Task: estimate the r2SCAN meta-GGA result for Sn6Sr3Y in #167.
Answer: states at the Fermi level per eV per atom of its element (Sr 4d) 0.35, states at the Fermi level per eV per atom of its element (Y 4d) 0.78, states at the Fermi level per eV per atom of its element (Sn 5s) 0.019 and states at the Fermi level per eV per atom of its element (Sn 5p) 0.51

Q: What does HSE06 hybrid DFT give for Cu3O7PbTe in #62?
A: The calculated band gap is 2.67 eV.

Q: What does r2SCAN+rVV10 give for the 121Sb Mössbauer spectrum of ordered Ba2Sb0.5P0.5 in #15?
A: The isomer shift against InSb (Sb) is 1.05 mm/s, the quadrupole coupling (Sb) is -2.13 mm/s, the field gradient Vzz (Sb) is 4.86 ×10²¹ V/m² and the field gradient's asymmetry (Sb) is 0.91.

Q: What does r2SCAN+rVV10 give for AsI2Pu2 in #164?
A: The formation energy is -1.44 eV per atom.

Q: What does r2SCAN meta-GGA give for IrLa2Sn2 in #12?
A: The reflectance (450 nm) is 45 %, the reflectance (550 nm) is 46 %, the reflectance (633 nm) is 44 % and the reflectance (650 nm) is 45 %.

Q: What does r2SCAN+rVV10 give for As3BaHfZn in #11?
A: The colour CIELAB (L*) is 67, the colour CIELAB (a*) is 2, the colour CIELAB (b*) is 6 and the colour CIELAB (C*) is 6.

Q: What does r2SCAN meta-GGA give for LaRh4Si4Y in #123?
A: The resistivity times mean free path along worst axis is 19.2 ×10⁻¹⁶ Ω m².

Task: estimate the r2SCAN+rVV10 result for CsP5 in #26.
Answer: nearest neighbours (P–P) 2.14 Å and nearest neighbours (Cs–P) 3.46 Å